DFT (r2SCAN) run on ZnInGaO4 (No. 160), Pb-for-Ga substitution (PbGa), ordered cell, defect charge +1 finished: displacement of Pb from the lattice site = 0.03 Å